Ta₂MoW₅ in P4̄m2 / revTPSS / formation energy -0.1 eV per atom